We ran Ziman's formula (on r2SCAN's electron-phonon coupling, with PBEsol's spin-orbit correction) on HfTi2N (C2/m) (spin-orbit: if heavy) and found that its phonon-limited TCR at room temperature (r2SCAN, including any SOC correction) is 0.397 % per K.

We ran Ziman's formula (on r2SCAN's electron-phonon coupling, with PBEsol's spin-orbit correction) on Ta3Mo5 (P4/mmm) (spin-orbit: if heavy) and found that its phonon-limited TCR at room temperature (r2SCAN, including any SOC correction) is 0.375 % per K.

We ran Ziman's formula (on r2SCAN's electron-phonon coupling, with PBEsol's spin-orbit correction) on Ta6W5Ir (Immm) and found that its phonon-limited TCR at room temperature (r2SCAN, including any SOC correction) is 0.363 % per K.

We ran Ziman's formula (on r2SCAN's electron-phonon coupling, with PBEsol's spin-orbit correction) on TiTa2C3 (Immm) and found that its phonon-limited TCR at room temperature (r2SCAN, including any SOC correction) is 0.434 % per K.